First-principles data

| compound | case | functional | remark | 12 eV total electron ionisation (EI) cross-section [Å²] | 15 eV total electron ionisation (EI) cross-section [Å²] | 20 eV total electron ionisation (EI) cross-section [Å²] | 30 eV total electron ionisation (EI) cross-section [Å²] | 50 eV total electron ionisation (EI) cross-section [Å²] | 70 eV total electron ionisation (EI) cross-section [Å²] |
|---|---|---|---|---|---|---|---|---|---|
| gaseous OsO2F | name: fluorodioxoosmium | binary-encounter-Bethe (BEB) theory on G0W0 levels//ωB97X-D3(BJ) | not checked against measurements | 0.159 | 0.672 | 2.31 | 5.01 | 7.64 | 8.56 |
| gaseous PbF3 | name: lead trifluoride | binary-encounter-Bethe (BEB) theory on G0W0 levels//ωB97X-D3(BJ) | not checked against measurements; too low, as an outer core shell is left out | 0.00399 | 0.199 | 1.55 | 3.78 | 6.00 | 6.85 |